the gas-phase ion-pair formation e⁻ + InMe(NHMe) → In(NHMe)⁺ + CH3⁻ + e⁻ was studied in B2GP-PLYP-D3(BJ)//ωB97X-D3(BJ) (remark: not checked against measurements), where its thermochemical threshold energy at 0 K equals 8.01 eV. Within RPBE//rev-vdW-DF2, SiH<sub>3</sub>N(C(CH<sub>3</sub>)(NCH<sub>3</sub>))(CH<sub>3</sub>)* → Me-amd* + SiH<sub>3</sub>* on the Ru(10-15) surface (Me-amd: N,N'-dimethylacetamidinate) (remark: it probably has a faster way to split; further bonds break past the saddle) is found to have an activation barrier from the adsorbed reactant of 0.84 eV and an energy of the transition state relative to the gas-phase reactant of -1.65 eV. A surface Si atom (bonded to 3 Si, and to C of the adsorbate; 1.5 Å below the adsorbate-free surface's top heavy atom) beside reacted AlMe3 (split into C2H7AlO (with OH from the slab, on O) and CH3 (on Si)) on Si(100)-(2×1), with one OH and one H on each dimer, and every OH on the same side of the row (coverage 0.85 per nm²) was studied in r2SCAN on r2SCAN+rVV10 geometries (remark: other products may be lower), where its Bader charge of Si (ground state) equals 0.86 e and its Bader charge of Si (with the core hole, counting its charge) equals -0.67 e. Within scalar-relativistic LDA, an isolated pair of neutral Br and Ag atoms (lowest electronic state found, relative to the separate atoms) (remark: not checked against measurements) is found to have an interaction energy (0.3 Å apart) of 9939.8 eV, an interaction energy (0.35 Å apart) of 6698.2 eV, an interaction energy (0.4 Å apart) of 4744.0 eV, an interaction energy (0.45 Å apart) of 3355.9 eV, an interaction energy (0.5 Å apart) of 2396.4 eV and an interaction energy (0.6 Å apart) of 1326.6 eV. Within ωB97M-V//ωB97X-D3(BJ), gas-phase decomposition of the GeCl<sub>2</sub>(NH<sub>2</sub>)⁻ anion to NH<sub>2</sub>⁻ and neutral GeCl<sub>2</sub> (remark: not checked against measurements) is found to have a dissociation energy at 0 K of 4.04 eV. Within transition-state theory on RPBE//r2SCAN+rVV10, the reaction O-H* + MoO2Cl2 → O-MoO2Cl* + HCl (first ligand exchange) on TiN(111), with a full layer of O in the places of the next N, and H on one O in three (surface supercell of 0.93 nm²) (remark: r2SCAN+rVV10 missed its lab check on barriers; the path was followed in a higher electronic state) is found to have a log10 of the rate of crossing the barrier in s⁻¹ (from the gas at 1 Torr, per free site, 200 °C) of -8.7, a log10 of the rate of crossing the barrier in s⁻¹ (from the gas at 1 Torr, per free site, 300 °C) of -7.0 and a log10 of the rate of crossing the barrier in s⁻¹ (from the gas at 1 Torr, per free site, 400 °C) of -5.9. gaseous Ru(dmpd)⁺ (singlet, cation of: (2,4-dimethylpentadienyl)ruthenium) was studied in ωB97X-D3(BJ), where its shortest Ru-C distance (center to ligand) equals 2.066 Å and its longest Ru-C distance (center to ligand) equals 2.110 Å. Within PBEsol ΔSCF on r2SCAN+rVV10 geometries, an F atom (in F3W; bonded to W; accepting an H bond from O; one of 3 alike) of the adsorbed product of the step O-H* + (O)2WF4* → (O)3WF3* + HF (earlier: WF6 binds at O-H and loses F as HF, then the grafted group loses F as HF to another O-H) on amorphous SiO2 with 4.1 OH per nm² (coverage 0.69 per nm²) (remark: its lab check passed, but had no case like this; one small patch, and a learned potential made the glass; the surface is metastable, as it has a lower form; the product may have lower forms) is found to have a core-level F 1s binding energy (from the vacuum level of the adsorbate-free surface, calibrated to one measured line) of 691.52 eV.